DFT results

Compound  Space group  Theory  Enthalpy of formation [eV/atom]  measured
rock-salt CdTe  Fm-3m  r²SCAN+rVV10  -0.40  CdTe (F-43m): formation enthalpy -100.7 kJ/mol, or -0.52188 eV/atom (298.15 K, calorimetry)
ZrTi3N3  Cm  r2SCAN  -1.72  -
Fe3RuO6  R3  r²SCAN+U  -1.49  -
NaZn2ScO4  R-3m  r2SCAN  -2.36  -